zirconium zinc nitride Zr<sub>2</sub>ZnN [R-3m, No. 166], hafnium atom occupying a zirconium lattice site, 1 in 14
functional: r2SCAN+rVV10
substitution energy E<sub>sub</sub>: 0.02 eV